Calculated properties

Compound; Space group; Case; Theory; Result
Li2InAlSe4; I-4; -; AMSET without the carriers' screening of phonons (r2SCAN's bands fitted to HSE06's, with spin-orbit coupling); "AMSET-calculated electron mobility μ_e at 600 K 38 cm²/(V s); AMSET-calculated power factor (PF) at 600 K, maximised over electron concentration 2.8 μW/(cm K²); thermoelectric power from AMSET for 10¹⁹ electrons/cm³ at 600 K -228 μV K⁻¹; peak dimensionless figure of merit for electron carriers at 600 K with an assumed phonon thermal conductivity κ_ph 0.15; AMSET electron mobility along the second-best axis at 600 K 40 cm²/(V s); polar optical phonon scattering rate of electrons in the pure crystal at 600 K 135.0 per ps"
InGeSe₃; R-3; temperature: 600, bands: hse06, carriers: electrons, doping: 19; AMSET without the carriers' screening of phonons (r2SCAN's bands fitted to HSE06's, with spin-orbit coupling); "AMSET-calculated electron mobility μ_e at 600 K 149 cm²/(V s); AMSET electron mobility along the second-best axis at 600 K 172 cm²/(V s); POP share of the total electron scattering rate at 600 K (pure crystal) 96 %; polar optical phonon scattering rate of electrons in the pure crystal at 600 K 71.4 per ps; AMSET carrier mobility at an n-type doping level of 10¹⁹ cm⁻³ and T = 600 K 126 cm²/(V s); electrical conductivity at an electron concentration of 10¹⁹ cm⁻³ and 600 K (AMSET) 202 S/cm"
NaInSe2; R-3m; -; AMSET without the carriers' screening of phonons (r2SCAN's bands fitted to HSE06's, with spin-orbit coupling); "AMSET-calculated electron mobility μ_e at 600 K 21 cm²/(V s); AMSET-calculated power factor (PF) at 600 K, maximised over electron concentration 9.5 μW/(cm K²); thermoelectric power from AMSET for 10¹⁹ electrons/cm³ at 600 K -349 μV K⁻¹; peak dimensionless figure of merit for electron carriers at 600 K with an assumed phonon thermal conductivity κ_ph 0.39; AMSET electron mobility along the second-best axis at 600 K 24 cm²/(V s); polar optical phonon scattering rate of electrons in the pure crystal at 600 K 225.4 per ps"
Ag₂HgGeSe₂S₂; C2; -; AMSET without the carriers' screening of phonons (r2SCAN's bands fitted to HSE06's, with spin-orbit coupling); "AMSET-calculated electron mobility μ_e at 600 K 129 cm²/(V s); AMSET-calculated power factor (PF) at 600 K, maximised over electron concentration 3.8 μW/(cm K²); thermoelectric power from AMSET for 10¹⁹ electrons/cm³ at 600 K -148 μV K⁻¹; peak dimensionless figure of merit for electron carriers at 600 K with an assumed phonon thermal conductivity κ_ph 0.19; AMSET electron mobility along the second-best axis at 600 K 134 cm²/(V s); polar optical phonon scattering rate of electrons in the pure crystal at 600 K 89.8 per ps"
SrCu₂GeS₄; I-42m; -; AMSET without the carriers' screening of phonons (r2SCAN's bands fitted to HSE06's, with spin-orbit coupling); "AMSET-calculated electron mobility μ_e at 600 K 27 cm²/(V s); AMSET-calculated power factor (PF) at 600 K, maximised over electron concentration 5.2 μW/(cm K²); thermoelectric power from AMSET for 10¹⁹ electrons/cm³ at 600 K -291 μV K⁻¹; peak dimensionless figure of merit for electron carriers at 600 K with an assumed phonon thermal conductivity κ_ph 0.24; AMSET electron mobility along the second-best axis at 600 K 27 cm²/(V s); polar optical phonon scattering rate of electrons in the pure crystal at 600 K 134.9 per ps"
BaP₄Te₂; Pnma; -; AMSET without the carriers' screening of phonons (r2SCAN's bands fitted to HSE06's, with spin-orbit coupling); "AMSET-calculated electron mobility μ_e at 600 K 14 cm²/(V s); AMSET-calculated power factor (PF) at 600 K, maximised over electron concentration 3.7 μW/(cm K²); thermoelectric power from AMSET for 10¹⁹ electrons/cm³ at 600 K -331 μV K⁻¹; peak dimensionless figure of merit for electron carriers at 600 K with an assumed phonon thermal conductivity κ_ph 0.20; AMSET electron mobility along the second-best axis at 600 K 15 cm²/(V s); polar optical phonon scattering rate of electrons in the pure crystal at 600 K 158.6 per ps"
half-Heusler HfNiSn; F-43m; -; AMSET without the carriers' screening of phonons (r2SCAN's bands fitted to HSE06's, with spin-orbit coupling); "AMSET-calculated electron mobility μ_e at 600 K 134 cm²/(V s); AMSET-calculated power factor (PF) at 600 K, maximised over electron concentration 86.9 μW/(cm K²); thermoelectric power from AMSET for 10¹⁹ electrons/cm³ at 600 K -399 μV K⁻¹; peak dimensionless figure of merit for electron carriers at 600 K with an assumed phonon thermal conductivity κ_ph 1.90; AMSET electron mobility along the second-best axis at 600 K 134 cm²/(V s); polar optical phonon scattering rate of electrons in the pure crystal at 600 K 30.8 per ps"
chalcopyrite MgSiAs2; I-42d; -; AMSET without the carriers' screening of phonons (r2SCAN's bands fitted to HSE06's, with spin-orbit coupling); "AMSET-calculated electron mobility μ_e at 600 K 114 cm²/(V s); AMSET-calculated power factor (PF) at 600 K, maximised over electron concentration 21.0 μW/(cm K²); thermoelectric power from AMSET for 10¹⁹ electrons/cm³ at 600 K -265 μV K⁻¹; peak dimensionless figure of merit for electron carriers at 600 K with an assumed phonon thermal conductivity κ_ph 0.48; AMSET electron mobility along the second-best axis at 600 K 117 cm²/(V s); polar optical phonon scattering rate of electrons in the pure crystal at 600 K 40.0 per ps"